Simulation summary

- monoclinic MgCdZn4O6 (Cm): PBEsol me* 0.15 mₑ
- Sn2LaTaO6 (R-3): r2SCAN me* 0.50 mₑ
- CdZn4Se3Te2 (Cm), -0.8% biaxial strain in the (001) plane: HSE06 me* 0.12 mₑ
- monoclinic C6H6O4 (P2_1), pressure: 4 GPa: HSE06+D3 me* 1.84 mₑ
- K3In2Br5 (I4/mmm), -2.4% biaxial strain in the (100) plane: PBEsol me* 0.31 mₑ
- monoclinic Ca2Sc2O5 (C2/m): PBEsol me* 0.85 mₑ
- monoclinic C6H4Br2O2Se (Pc): rVV10 (remark: doubtful) me* 0.86 mₑ
- cubic KVCl6 (F-43m), +2% uniaxial strain parallel to [111]: r2SCAN (remark: doubtful) me* 1.95 mₑ
- Hg2Mg6S7Se (P3m1), on the lattice of Hg2Cd6S7Se: r2SCAN me* 0.22 mₑ
- tetragonal Cu2BiScSe4 (I-42m): vdW-DF3-opt2 me* 2.13 mₑ
- normal spinel magnesium orthostannate: LAK me* 0.32 mₑ
- tetragonal platinum tetrafluoride (I4_1md), -0.75% uniaxial strain parallel to [110]: BLYP (remark: doubtful: the cells may differ in a second way, such as a distortion that only some of them made, so their differences needn't come from the stated change) me* 4.50 mₑ
- monoclinic silica (Cc), (001) plane strained biaxially by +1.5%, remaining dimensions unchanged: PBEsol me* 0.56 mₑ; vs expt.: SiO2 (amorphous): electron mass 0.5 m_e (film, tunnelling effective mass, thermally grown thin oxide, Fowler-Nordheim tunnelling)
- triclinic C8H16N2O8S2 (P-1), -1% uniaxial strain parallel to [001]: rVV10 me* 3.56 mₑ
- monoclinic Y3Al3In2N8 (P2/m): r2SCAN me* 0.78 mₑ
- Cs3TaSe4 (I-42m): PBEsol me* 0.86 mₑ
- monoclinic Pb2SrCaSe4 (P2/m): HSE06 me* 0.23 mₑ
- orthorhombic CrFCl2 (Immm), (001) plane strained biaxially by +2%, remaining dimensions unchanged: HSE06 (remark: doubtful: the k-points may have missed a band edge, or a crossing of bands) me* 1.15 mₑ
- InAlSb2 (R3m), -1% biaxial strain in the (0001) plane: LDA (remark: doubtful: the gap is so narrow that the bands may be inverted) me* 0.02 mₑ
- tetragonal Cs2RbIrF6 (I4/m): optB88-vdW (remark: doubtful) me* 1.56 mₑ
- Mg3ZnPb2S4Se2 (P1), +1.5% biaxial strain in the (001) plane, other dimensions held: PBEsol me* 0.59 mₑ
- triclinic CsPbInBr5Cl (P1), pressure: 1.5 GPa: AM05 me* 0.66 mₑ
- carbon dioxide-III (Cmce), pressure: 4 GPa: PBEsol+D3 me* 1.24 mₑ
- SrSi4O9 (P-6c2): PBEsol me* 0.49 mₑ
- orthorhombic C6H2Br2N2O (P2_12_12_1), pressure: 3 GPa: r²SCAN+D3(BJ) me* 3.21 mₑ
- tetragonal CdLi2SiTe4 (I-42m): AM05 (remark: doubtful) me* 0.16 mₑ
- Mg2SiS4 (P-3m1), -2% uniaxial strain along [11-20]: PBEsol me* 0.32 mₑ
- orthorhombic MgZn3STe3 (Amm2), -1% uniaxial strain parallel to [100]: HSE06 me* 0.16 mₑ
- rhombohedral TlAlF6 (R-3): PBEsol me* 0.66 mₑ
- Na3PO4 (I-42m), on the lattice of Ag3PO4: r2SCAN me* 0.51 mₑ
- LaSn2NbO6 (R-3): r2SCAN me* 0.94 mₑ
- rhombohedral strontium nitride chloride (R-3m): LDA me* 0.54 mₑ